{"compound": "Al in place of Hf at the 180° domain wall on (010) in polar orthorhombic (Pca21) HfO2", "system": "with the tetragonal pattern reversed and the polar layers in register, which is locally Pbca, charge -1, defect at (0, 0, 0) of the non-polar parent's cell, one defect per 53 Å² of wall", "method": "r2SCAN+rVV10", "shortest bond of Al (at its best place at the wall) [Å]": 1.84, "Bader charge of Al (at its best place at the wall) [e]": 2.59, "shortest bond of Al (in its preferred domain) [Å]": 1.84, "Bader charge of Al (in its preferred domain) [e]": 2.59}
{"compound": "paired Al_Hf and V_O at the 180° DW on (100) in o-Hf₀.₅Zr₀.₅O₂ (Pca2_1)", "system": "polar layers in register with no change of tetragonal pattern, alternating cation planes normal to c, complex with q = +1 at (0, 0, 0) and (0.25, -0.25, 0.25) referred to the non-polar parent cell, O site in 3-fold coordination, domain boundary area of 51 Å² per complex", "method": "r2SCAN+rVV10", "remark": "the defect changes its form as the wall passes", "shortest bond of Al (in its preferred domain) [Å]": 1.81, "Bader charge of Al (in its preferred domain) [e]": 2.59}